| Formula | System | Functional | Remark | Result |
|---|---|---|---|---|
| amorphous TiO2 with 4.1 OH per nm², carrying the product of O-H* + MoOCl4 → O-MoOCl3* + HCl | reaction MoOCl3* + H2 → MoHCl3(OH)*, 1.46 nm² cell, gas at 10 Pa | transition-state theory on r²SCAN+rVV10 | not checked against measurements; one patch of a glass that a learned potential made; the product can fall back, so it assumes a further step that takes 1 s; with estimated vibrations | log10(r<sub>net</sub> / s⁻¹) per site at 150 °C, competing reactions neglected -18.0; log10(r<sub>net</sub> / s⁻¹) per site at 250 °C, competing reactions neglected -16.5; log10(r<sub>net</sub> / s⁻¹) per site at 350 °C, competing reactions neglected -15.5; log10(r<sub>net</sub> / s⁻¹) per site at 450 °C, competing reactions neglected -14.7 |
| amorphous HfO<sub>2</sub> film surface with an areal OH density of 6.7/nm² | reaction O-H* + Mo(NtBu)2(NMe2)2 → O-Mo(NtBu)(NHtBu)(NMe2)2* (Mo(NtBu)2(NMe2)2 = bis(tert-butylimido)bis(dimethylamido)molybdenum), 2.39 nm² cell | rev-vdW-DF2//r²SCAN+rVV10 | not checked against measurements; one patch of a glass that a learned potential made | reaction energy from the separated reactants to the adsorbed products -1.66 eV |
| Mo (110), bare | MoO2Cl2 adsorbed on a full inhibitor layer of CF3C2H4SH (bound by CF3C2H4SH → C3H4SF3* + ½ H2; 5.9 per nm²), 1.54 nm² cell, gas at 10 Pa | transition-state theory on rev-vdW-DF2//r²SCAN+rVV10 | not checked against measurements; it binds more strongly between the inhibitors; its electronic state is in doubt; with estimated vibrations | log10(θ) at adsorption-desorption equilibrium for the intact molecule, 400 °C, reactions ignored -11.6 |
| dimerized Si(100)-(2×1) slab bearing one OH per dimer along one side of the row and one H per dimer along the other | reaction Si-H* + Ru(tmm)(CO)3 → Si-Ru(CO)3(tmm·H)* (Ru(tmm)(CO)3 = tricarbonyl(trimethylenemethane)ruthenium) at a full inhibitor layer of (dimethylamino)trimethylsilane (bound by SiMe3(NMe2) + H* → SiC3H9* + C2H7N; 3.4 per nm²), less one molecule per cell,, 1.18 nm² cell, gas at 10 Pa | transition-state theory on rev-vdW-DF2//r²SCAN+rVV10 | not checked against measurements; its electronic state is in doubt; with estimated vibrations | lg(k/s⁻¹) for the reaction starting from the adsorbed state, 250 °C -15.1 |
| amorphous SiO<sub>2</sub> bearing 4.1 fluorine atoms per square nanometer | reaction F* + MoOCl4 → Cl* + MoOFCl3, 1.45 nm² cell | ωB97M-V//r²SCAN+rVV10 | not checked against measurements; one patch of a glass that a learned potential made; the slab has a lower form | reaction energy from the separated reactants to the adsorbed products 0.02 eV; reaction energy including product desorption, relative to the separated reactants 0.39 eV; gaseous product desorption energy 0.38 eV |
| bare cubic TaN(100), distorted | reaction MoO2Cl2 → MoOCl2* + O* at a full inhibitor layer of pyridine (bound by pyridine → C5H4N* + ½ H2; 5.2 per nm²), 1.54 nm² cell, gas at 10 Pa | transition-state theory on r²SCAN+rVV10 | not checked against measurements; the adsorbed precursor is ionized, so this holds only at about one per cell; the ideal slab's distortion is peculiar to this cell; the product can fall back, so it assumes a further step that takes 1 s; the reference layer relaxed to a lower form; with estimated vibrations | log10(r<sub>net</sub> / s⁻¹) per site at 250 °C, competing reactions neglected -7.7; log10(r<sub>net</sub> / s⁻¹) per site at 400 °C, competing reactions neglected -7.0; log10(r<sub>net</sub> / s⁻¹) per site at 550 °C, competing reactions neglected -8.3 |
| β-Si<sub>3</sub>N<sub>4</sub>(0001) with 6.0 OH/nm² and 6.0 NH/nm² | reaction O-H* + Si(nPr)(OMe)3 → O-Si(nPr)(OMe)2* + MeOH (Si(nPr)(OMe)3 = trimethoxy(propyl)silane), 1.50 nm² cell | ωB97M-V//r²SCAN+rVV10 | r2SCAN+rVV10 missed its lab check on barriers; a lower path may exist; the slab has a lower form | surface reaction barrier starting from the adsorbed state 1.23 eV; transition-state level, with the zero of energy at the separated reactants 0.11 eV |
| AlN(0001), with NH2 on three in four of the top Al atoms and NH3 on the rest, carrying the product of Mo(cht)(CO)3 → Mo(cht)(CO)2* + CO | reaction Mo(cht)(CO)2* + H2 → MoH(CO)2(cht·H)* (and then MoC9H10O2 leaves to the gas), 1.00 nm² cell | optB88-vdW//r²SCAN+rVV10 | not checked against measurements; the polar slab has an unscreened field | surface reaction barrier starting from the adsorbed state 1.48 eV; transition-state level, with the zero of energy at the separated reactants 1.35 eV; reaction energy from the separated reactants to the adsorbed products 0.20 eV; reaction energy including product desorption, relative to the separated reactants 0.99 eV; gaseous product desorption energy 0.79 eV |
| amorphous Al<sub>2</sub>O<sub>3</sub> film surface with an areal OH density of 7.2/nm² | reaction O-[C3H9Si]* + ZnEt2 → O-ZnEt* + [C3H9Si]Et (ZnEt2 = diethylzinc) at a full inhibitor layer of (dimethylamino)trimethylsilane (bound by SiMe3(NMe2) + H* → SiC3H9* + C2H7N; 2.7 per nm²), less one molecule per cell,, 1.11 nm² cell | optB88-vdW//r²SCAN+rVV10 | not checked against measurements; one patch of a glass that a learned potential made; the slab has a lower form | transition-state level, with the zero of energy at the separated reactants 1.17 eV; surface reaction barrier starting from the adsorbed state 2.45 eV; reaction energy from the separated reactants to the adsorbed products -0.24 eV; reaction energy including product desorption, relative to the separated reactants 0.53 eV |
| amorphous MoO<sub>3</sub> with 4.1 × 10¹⁴ OH/cm² (model of Mo native oxide) | reaction O-H* + Ru(tmm)(CO)3 → O-Ru(CO)3(tmm·H)* (Ru(tmm)(CO)3 = tricarbonyl(trimethylenemethane)ruthenium) at a full inhibitor layer of aniline (bound by aniline + OH* → C6H6N* + H2O; 2.7 per nm²), 1.46 nm² cell | r²SCAN+rVV10 | not checked against measurements; a surface atom is drawn up, over an unknown barrier; from a constrained structure, not a true saddle; one patch of a glass that a learned potential made | transition-state level, with the zero of energy at the separated reactants 0.67 eV; surface reaction barrier starting from the adsorbed state 1.45 eV; change in transition-state energy on inhibition, inhibited minus uninhibited, most favourable site on each surface 0.62 eV |
| disordered RuO2 layer on Ru(0001), with 3.8 OH per nm² (a model of ruthenium's native oxide), carrying the product of MoCl5 → MoCl4* + Cl* | H2 adsorbed, 1.57 nm² cell, gas at 10 Pa | transition-state theory on rev-vdW-DF2//r²SCAN+rVV10 | not checked against measurements; a structure isn't fully relaxed; its electronic state is in doubt; one patch of a glass that a learned potential made; the precursor's own reaction is doubtful | log10(θ) at adsorption-desorption equilibrium for the intact molecule, 250 °C, reactions ignored -7.7 |
| Ru(0001) + (2×2)-O_hcp at θ = 1/4 | full inhibitor layer of butanethiol (bound by BuSH → C4H9S* + ½ H2), 1.76 nm² cell, 5.7 molecules per nm² | RPBE//r²SCAN+rVV10 | r2SCAN+rVV10 missed its lab check on layers' densities and losses | average reaction energy per molecule -0.13 eV |